DFT results

Q: What does r2SCAN give for W<sub>2</sub>Ru<sub>7</sub>Co<sub>3</sub> intermetallic [Pm]?
A: The density of electronic states g(E) within roughly 0.4 eV on either side of the Fermi level is 0.866 states/eV per atom, the near-E<sub>F</sub> spin polarization is -8.52 % and the highest spin moment of any atom is 1.575 μB.

Q: What does BEEF-vdW give for W<sub>2</sub>Mo<sub>2</sub>S<sub>5</sub>Te<sub>3</sub> [P3m1] (remark: doubtful: the gap is so narrow that the bands may be crossed or inverted)?
A: The calculated band gap E<sub>g</sub> is 0.05 eV.

Q: What does PBEsol give for Ba2AgLiTe2F2 [P-4m2]?
A: The E<sub>onset</sub> (α = 10 μm⁻¹) is 2.837 eV, the reflectance at 589 nm is 24.17 %, the real part of the complex refractive index at 589 nm is 2.934, the extinction coefficient κ (λ = 589 nm) is 0.039, the real part of the complex refractive index at 193 nm is 1.230 and the extinction coefficient κ (λ = 193 nm) is 1.329.

Task: estimate the PET-OMat-S+D3(BJ) (machine-learned potential) result for half-Heusler TiNiPb.
Answer: bulk modulus B<sub>0</sub> 123 GPa

Task: estimate the RPA@r2SCAN result for platinum telluride (PtTe<sub>2</sub>) [P6<sub>3</sub>mc].
Answer: E − E_1T 12.26 meV atom⁻¹

Q: What does r2SCAN give for Ni2Pd2Au3In2 [P-1] (P-1 order with 43% unlike pairs)?
A: The formation energy is -0.21 eV/atom.

Task: estimate the LAK result for scandium titanium indium oxide (Sc<sub>2</sub>TiInO<sub>6</sub>) [R3].
Answer: density of electronic states g(E) within roughly 0.2 eV on either side of the Fermi level 0.368 states/eV per atom, near-E<sub>F</sub> spin polarization 100 % and highest spin moment of any atom 0.794 μB

Task: estimate the r2SCAN result for beryllium copper telluride (BeCu<sub>3</sub>Te<sub>4</sub>) [P-43m].
Answer: formation energy -0.14 eV/atom

Q: What does PBEsol give for ordered Mo<sub>0.5</sub>W<sub>0.5</sub>Si<sub>2</sub> [P4/nmm] ((001) in-plane biaxial strain of +2%)?
A: The average volume per atom is 13.8 Å³/atom.

Task: estimate the r2SCAN+D3(BJ) result for C<sub>2</sub>ZnN<sub>2</sub>Se<sub>2</sub> [P2<sub>1</sub>/c].
Answer: m<sub>e</sub>* 1.13 m_0

Task: estimate the SCAN0 result for BeCu<sub>2</sub>SiTe<sub>4</sub> [I-42m].
Answer: average volume per atom 24.6 Å³/atom

Task: estimate the HSE06 result for Ba2 Hg1 Ir1 N1 [P4/mmm].
Answer: lowest optical phonon frequency at Γ (imaginary shown as negative) 26.29 cm-1